At the DFT-r2SCAN level, monoclinic Ca₃TaO₆ in C2/m shows a shortest distance from Ca to its first shell of neighbours of 2.280 Å and a longest distance from Ca to its first shell of neighbours of 2.404 Å.